| compound | space group | functional | remark | bulk modulus [GPa] |
|---|---|---|---|---|
| Sc4CuAg3 | Im-3m | DFT-LDA | - | 105 |
| triclinic Au₆ZnCu₂ | P-1, No. 2 | PET-MAD-S 1.6 (machine-learned potential) | - | 121 |
| orthorhombic Zn₇S₆Te | Imm2, No. 44 | PET-OMAD-S (machine-learned potential) | - | 70 |
| monoclinic InGaB₃N₅ | Cm, No. 8 | MACE-MPA-0 (machine-learned potential) | - | 240 |
| LaBiTiAlO6 | R3 | DFT (PBEsol) | - | 187 |
| CdZr2Al | P4/mmm | r2SCAN meta-GGA | - | 98 |
| Zr3C2As | P63/mmc | PET-OMat-S (machine-learned potential) | - | 174 |
| Mg3Cu2Pb | P4/mmm | DFT (PBEsol) | - | 58 |
| orthorhombic Y₂MnCo₂ | Immm, No. 71 | r2SCAN meta-GGA | doubtful | 76 |
| tetragonal Ir₂CuAl | P4mm, No. 99 | PET-MAD-S 1.6 (machine-learned potential) | - | 225 |
| ZnAl3 | I4/mmm | DFT (PBEsol) | - | 83 |
| rhombohedral La₂AgC | R-3m, No. 166 | MACE-MPA-0 (machine-learned potential) | - | 41 |
| monoclinic Ba₂AlGeP | P2₁/m, No. 11 | DFT (PBEsol) | - | 36 |
| tetragonal Zr₃Sc₂Zn | P4/mmm, No. 123 | PET-OMAD-S (machine-learned potential) | - | 73 |
| tetragonal LiSr₂NTe | P4/mmm, No. 123 | PBEsol+D3 | - | 54 |
| alpha-NaFeO2-type SrHfN2 | R-3m | r2SCAN meta-GGA | - | 171 |
| tetragonal Ba₃Mn₂S₆ | I4/mmm, No. 139 | DFT (PBEsol) | - | 55 |
| BaSrBeAs2 | Cmc21 | PET-OMat-S (machine-learned potential) | - | 37 |
| tetragonal Ta₂Ti | I4/mmm, No. 139 | r2SCAN meta-GGA | - | 160 |
| zincblende magnesium telluride | - | AFQMC | - | 40 |
| tetragonal MgMoRh₂ | P4/mmm, No. 123 | r2SCAN meta-GGA | - | 178 |
| hexagonal KLiS | P-6m2, No. 187 | DFT (PBEsol) | - | 29 |
| tetragonal Ta₂Ag | P4/nmm, No. 129 | MACE-MPA-0 (machine-learned potential) | - | 127 |
| CaMgAl4 | F-43m | PET-OMAD-S (machine-learned potential) | - | 56 |